DFT results

Calculations on substitutional Al on the Ru site in amorphous Ru50Ta50 (mean over sites) with DFT-r2SCAN (remark: not checked against measurements; a learned potential made the glass; only 2 sites gave a value) yield a substitutional defect formation energy (bulk Al and bulk Ru reservoirs) of -0.67 eV.